Simulation summary

Si4O5N2/Si(001) stack, Si atom (bonded to 2 O at 1.63 Å and 2 N at 1.71 to 1.78 Å; bonded to the added O; 4.1 Å into the amorphous Si4O5N2 from the interface) at a Si dangling bond (backed by two N and one O) with added OH (charge 0; 4.2 Å into the amorphous Si4O5N2 from the interface) in a stack; r2SCAN ΔSCF on HSE06 geometries (remark: atoms' shifts narrowly missed their lab check; one small model of the interface; the frozen core made Si's shifts 12% too large in test molecules); Si 2p core-level shift relative to the same atom in the defect-free structure 0.59 eV
nitrided SiO2/4H-SiC (polar faces), Si atom (bonded to 4 C at 1.86 to 1.95 Å; 2.5 Å from the defect's centre; 0.7 Å into the 4H-SiC from the interface at the Si face (0001) of 4H-SiC) at interstitial H (charge 0; spin moment 1 μB; 1.1 Å into the amorphous SiO2 from the interface at the Si face (0001) of 4H-SiC) in a stack; PBEsol ΔSCF on HSE06 geometries (remark: atoms' shifts narrowly missed their lab check; one small model of the interface; the mean of any spin-split line; the frozen core made Si's shifts 12% too large in test molecules); Si 2p core-level shift relative to the same atom in the defect-free structure -0.07 eV
HfO2/SiO2 bilayer on (001) silicon, Si atom (bonded to 1 P at 2.31 Å and 3 Si at 2.35 to 2.37 Å; bonded to the added P; 1.8 Å into the Si from the Si/SiO2 interface at the channel's lower face) at a Si dangling bond (backed by two Si and one O) with P in place of the Si (charge 0; 0.4 Å into the Si from the Si/SiO2 interface at the channel's lower face) in a stack; r2SCAN ΔSCF on HSE06 geometries (remark: atoms' shifts narrowly missed their lab check; one small model of the interface; the frozen core made Si's shifts 12% too large in test molecules); BE(Si 2p) − mean BE(Si 2p inside defect-free Si) 0.07 eV
amorphous SiO2 capped with amorphous HfO2, Si atom (bonded to 1 H at 1.45 Å and 3 O at 1.63 to 1.64 Å; bonded to the added H; 0.6 Å into the amorphous SiO2 from the interface) at interstitial H (charge -1; 1.5 Å into the amorphous SiO2 from the interface) in a stack; PBEsol ΔSCF on HSE06 geometries (remark: atoms' shifts narrowly missed their lab check; one small model of the interface; the frozen core made Si's shifts 12% too large in test molecules); silicon 2p binding energy minus its average over the interior of the amorphous SiO2 lacking the defect -1.61 eV; initial-state contribution to the Si 2p core-level shift relative to the mean line position inside defect-free amorphous SiO2 -1.11 eV; final-state contribution to the Si 2p core-level shift relative to the mean line inside defect-free amorphous SiO2 -0.50 eV
SiO2/Si(001) stack, Si atom (bonded to 4 Si at 2.34 to 2.36 Å; 3.0 Å from the defect's centre; 6.5 Å into the Si from the interface) at interstitial H (charge +1; 7.0 Å into the Si from the interface) in a stack; PBEsol ΔSCF on HSE06 geometries (remark: atoms' shifts narrowly missed their lab check; one small model of the interface; the frozen core made Si's shifts 12% too large in test molecules); BE(Si 2p) − mean BE(Si 2p inside defect-free Si) 0.37 eV; initial-state component of the Si 2p binding-energy shift, referenced to the average peak position inside the pristine silicon 0.37 eV; Si 2p final-state shift, referenced to the mean peak position in the interior of the pristine Si 0.00 eV
4H-carborundum, B replacing C neighboring Cl replacing C, 4H polytype, charge 0, on the C site with 4 Si at 1.88 to 1.90 Å and the C site with 4 Si at 1.89 Å, atom: Si with 2 C at 1.83 to 1.84 Å, 1 B at 1.85 Å and 1 Cl at 2.30 Å, 1.9 Å from the defect; HSE06 ΔSCF on r2SCAN geometries (remark: such values missed their lab check; the frozen core may make Si's shifts 10 to 20% too large); Si 2p XPS chemical shift vs. the equivalent site in the defect-free crystal 0.13 eV; Si 2p BE shift referenced to the mean over Si sites in the pristine host 0.15 eV